DFT results

| Formula | Symmetry | System | Method | Result |
|---|---|---|---|---|
| SSb4SeTe4 | - | neutral Te vacancy (site 1 of 4) in a sheet, calculated in a cell of 20 atoms | PBEsol | thickness between the outermost atoms 7.263 Å; average displacement of first-nearest-neighbor atoms away from the defect site -0.166 Å; largest displacement magnitude among host-lattice atoms 0.540 Å |
| La2Ru2Al | Immm | - | r²SCAN | cell parameter a 4.009 Å; cell parameter along the b axis 6.136 Å; c lattice constant 8.913 Å; D_calc 7.679 g cm⁻³; mean nearest-neighbor separation 2.745 Å; minimum distance between any two atoms 2.533 Å |